Calculated properties

* platinum dialuminide (PtAl2) (space group Fm-3m, No. 225), fluorite structure, [111] tension at a constant hydrostatic pressure of 4 GPa, other stress components relaxed, stress and strain relative to the hydrostatic state: r2SCAN interatomic distance of the most elongated Pt-Al neighbor pair at 12.5% strain in tension 2.702 Å